spinel CuCr2Se4 was studied in r2SCAN+rVV10, where its Se p contribution to the DOS at the Fermi level equals 64 %.